{"formula": "NH₂/NH-terminated β-Si₃N₄(0001) (6.0 and 6.0 nm⁻², respectively)", "case": "reaction N-H* + AlH3(NMe3) → N-AlH2(NMe3)* + H2 (first ligand exchange), 1.50 nm² cell", "xc": "r²SCAN+rVV10", "ZPE correction to the activation energy relative to the adsorbed state [eV]": -0.14, "zero-point vibrational energy (ZPVE) correction to the transition state energy with respect to the isolated reactants [eV]": -0.08, "zero-point vibrational energy (ZPVE) correction to the adsorption energy prior to reaction [eV]": 0.06, "change in zero-point energy from isolated reactants to isolated products [eV]": -0.19}
{"formula": "interstitial H near the interface of SiO2 on the polar faces of GaN", "case": "1.8 Å into the amorphous SiO2 from interface 1, the Ga face, (0001), of GaN against SiO2, bonded to 1 O at charge +1, bonded to 1 Si at charge -1", "xc": "HISS", "remark": "one site in one model; shallow levels aren't counted; includes a wider rearrangement of the stack; its depth differs with its charge", "lowest-energy charge state with the Fermi level at the GaN valence band edge [e]": 1, "charge state with the lowest formation energy for E_F at the CBM of GaN [e]": -1}
{"formula": "cyclo[C(CH₂CH₃)(O)CHCCHCH]* + O* → cyclo[C(CH₂CH₃)(O)CHCCCH]* + OH* on Ir(100)", "xc": "rev-vdW-DF2", "remark": "this method missed its lab check", "reaction barrier referenced to the separately adsorbed reactants [eV]": 1.17}
{"formula": "Ru(PF₃)₅* → Ru(PF₃)₄* + PF₃* on NH-precovered Ru(0001) (5.7 NH/nm²)", "case": "1.59 nm² cell", "xc": "optB88-vdW//rev-vdW-DF2", "remark": "the same calculation in rev-vdW-DF2 missed its lab check on clean surfaces' barriers; only an estimate, as no saddle converged", "barrier height from the adsorbed reactant to the transition state [eV]": 0.91, "transition-state energy relative to the gas-phase reactant [eV]": 0.07}
{"formula": "wurtzite GaN", "sg": "P63mc", "case": "Li on Ga's site next to Mg on Ga's site, in its lowest form at each charge", "xc": "DD-r²SCAN", "remark": "the pair may not be bound; not checked against measurements", "relaxation volume in charge state -3 with the Fermi level at the valence band maximum [Å³]": 6.0, "relaxation volume in charge state -3 with the Fermi level at the conduction band minimum [Å³]": -12.1, "slope of defect formation energy vs. (001) biaxial tensile strain, charge state -3, Fermi level at VBM [meV/%]": -72, "strain derivative of the defect formation energy for uniaxial stress along [100] (tensile strain positive), charge state -3, E_F at the VBM, minimum over defect orientations [meV/%]": -26, "maximum strain derivative of the defect formation energy over orientations, uniaxial tension along [100], charge state -3, Fermi level at the VBM [meV/%]": -21}
{"formula": "NH₄⁺-assisted cleavage by F⁻ of the Si–O bond in a Si(OH)F₂-OSi(OH)₃ cluster representing SiO₂ in water", "case": "3 further explicit waters, etchant at 1 mol/L, its parts already together, associative path", "xc": "ωB97M-V/SMD//B3LYP-D4", "remark": "this method missed its lab check", "effective activation Gibbs energy at 25 °C (maximum rise above the lowest preceding minimum, reactants included) [kJ mol⁻¹]": 67.1, "log₁₀(k_TST/s⁻¹) per bond (25 °C, [preassociated etchant] = 1 M)": 1.0}
{"formula": "hexagonal boron nitride", "case": "vacancy–carbon defect pair (V_{N}–C_{B}), at the measured lattice, charge 0, Cs symmetry", "xc": "DFT-PBEsol", "average C–N bond length over 2 bonds to the defect C [Å]": 1.385}
{"formula": "amorphous Ga-Zn oxide (Ga:Zn = 2:1)", "case": "Zn atom (bonded to 4 O at 1.90 to 2.06 Å), defect-free, quenched sample 8", "xc": "DFT-r2SCAN", "remark": "such values missed their lab check; a learned potential made the glass; the sign means little, as η is near 1", "⁶⁷Zn quadrupolar coupling constant C_Q [MHz]": -14.2, "electric-field-gradient (EFG) asymmetry η": 0.92}
{"formula": "a shorted capacitor of polar (Pca21) Hf0.5Zr0.5O2 (001) between Si-ended CoSi2(001) electrodes", "case": "8 cation planes thick, ordered alloy, fluorite-type CoSi2 strained to fit the film, abrupt single-domain model, polarization counted from cubic fluorite, with 1/2 H added for each outermost cation at its top interface, polarized away from the top interface", "xc": "r²SCAN+rVV10", "remark": "not checked against measurements; the electrode is strained by up to 5.1%", "out-of-plane polarization at the film center normalized to the bulk value [%]": 102}
{"formula": "short-circuited Nb(110)/Pca2_1-ZrO₂(001)/Nb(110) heterostructure", "case": "8 cation planes thick, bcc Nb strained to fit the film, abrupt single-domain model, polarization counted from cubic fluorite", "xc": "PBEsol with a finer k-mesh on r²SCAN+rVV10 geometries", "remark": "the same calculation in HSE06 missed its lab check", "conduction-band offset from the electrode Fermi level (P toward the interface) [eV]": 0.63}
{"formula": "clean β-Ga₂O₃(010)", "case": "reaction Ga* + 3 HCl(g) + 2 THF(g) → Ga vacancy holding 3 H + GaCl3(THF)2(g) at a top Ga atom (originally bonded to 3 O), 1.37 nm² cell", "xc": "r²SCAN+rVV10", "remark": "not checked against measurements; the surface is metastable, as it has a lower form", "overall reaction energy per removed atom [eV]": -5.76}
{"formula": "SiH₂Cl₂(ad) → SiHCl₂(ad) + H(ad) on RuSi(110) (CsCl prototype, Ru/Si-terminated) with PF₃ precoverage 3.1 nm⁻²", "case": "0.97 nm² cell", "xc": "RPBE//rev-vdW-DF2", "remark": "it may split as it lands", "barrier height from the adsorbed reactant to the transition state [eV]": 0.24}
{"formula": "rearranged configuration of F-bearing a-HfO₂ after HF adsorption at 6.7 molecules/nm²", "case": "1.20 nm² cell", "xc": "r²SCAN+rVV10", "remark": "a rebuilt layer, which a real surface needn't reach; from a provisional projection; one patch of a glass that a learned potential made", "⟨ICOHP⟩ before modification (intact back bonds to F and O, surface Hf receiving 1 added F) [eV]": -4.98}
{"formula": "AlCpCl2 adsorbed on Al/Ru-terminated RuAl(110)", "xc": "RPBE//rev-vdW-DF2", "remark": "the same calculation in rev-vdW-DF2 missed its lab check on binding energies; an adsorbate's ring lies on the surface, and has nearly left its metal", "Gibbs free energy change on adsorption (harmonic) at 200 °C and 10 Pa [eV]": -0.07, "Gibbs free energy change on adsorption (harmonic) at 300 °C and 10 Pa [eV]": 0.23, "Gibbs free energy change on adsorption (harmonic) at 400 °C and 10 Pa [eV]": 0.53}
{"formula": "diamond cubic Si", "sg": "Fd-3m", "case": "In on Si's site next to Sn on Si's site, net spin 1 μB at charge 0 and 0 μB at charge -1", "xc": "HISS", "remark": "the pair isn't bound at some charges; such values missed their lab check", "E(q = 0, R_eq of q = -1) − E(q = 0, R_eq of q = 0) [eV]": 0.16, "Huang–Rhys factor in charge state 0, starting from the geometry of charge state -1": 7.1, "effective phonon energy at charge 0, 0/-1 configuration coordinate [meV]": 22, "E(q = -1, R_eq of q = 0) − E(q = -1, R_eq of q = -1) [eV]": 0.18, "Huang–Rhys factor in charge state -1, starting from the geometry of charge state 0": 7.1, "effective phonon energy at charge -1, 0/-1 configuration coordinate [meV]": 26}
{"formula": "the reaction MoO2I* → MoOI* + O* on Mo(110) precovered with 6.2 O per nm²", "case": "1.12 nm² cell", "xc": "harmonic transition-state theory on RPBE//rev-vdW-DF2", "remark": "the layer rearranges into a higher form than its reference, and a lower one may exist", "log₁₀ of the forward rate constant k_f (s⁻¹) at 200 °C": 10.0, "log₁₀ of the forward rate constant k_f (s⁻¹) at 300 °C": 10.5, "log₁₀ of the forward rate constant k_f (s⁻¹) at 400 °C": 10.9}